Simulation summary

Task: estimate the GGA-PBEsol result for orthorhombic Ca$_{3}$Mg$_{2}$Ga (Cmmm).
Answer: θ$_{D}$^el 279.0 K

Q: What does r2SCAN meta-GGA give for orthorhombic Zr$_{3}$Ni$_{4}$Ge$_{2}$Si$_{2}$ (Immm)?
A: The θ$_{D}$^el is 522.1 K.

Task: estimate the GGA-PBEsol result for monoclinic La$_{3}$Co$_{2}$Ni$_{4}$ (C2/m).
Answer: θ$_{D}$^el 257.8 K

Q: What does MACE-MPA-0 (machine-learned potential) give for VCu3Ru5 (Imm2)?
A: The θ$_{D}$^el is 383.6 K.

Q: What does GGA-PBEsol give for orthorhombic LaPd$_{2}$Zn$_{2}$ (Fmmm)?
A: The θ$_{D}$^el is 177.9 K.

Q: What does r2SCAN meta-GGA give for monoclinic CuInSeS (Cc)?
A: The θ$_{D}$^el is 258.5 K.

Task: estimate the GGA-PBEsol result for Rb2PdSSe (Imm2).
Answer: θ$_{D}$^el 199.8 K

Task: estimate the GGA-PBEsol result for BeZn4S3Te2 (R3m).
Answer: θ$_{D}$^el 296.7 K

Q: What does PET-OMat-S (machine-learned potential) give for triclinic Sc$_{4}$Ta$_{2}$B$_{3}$C (P1)?
A: The θ$_{D}$^el is 435.3 K.

Task: estimate the HSE06 hybrid DFT result for monoclinic Cd$_{3}$Zn$_{2}$Te$_{4}$Se (Cm).
Answer: θ$_{D}$^el 190.4 K

Task: estimate the GGA-PBEsol result for TiRu3P2 (Pmc21).
Answer: θ$_{D}$^el 472.8 K

Q: What does MACE-MPA-0 (machine-learned potential) give for orthorhombic Ba$_{2}$SrAu$_{3}$Zn$_{6}$Ga$_{3}$ (Fmm2)?
A: The θ$_{D}$^el is 181.2 K.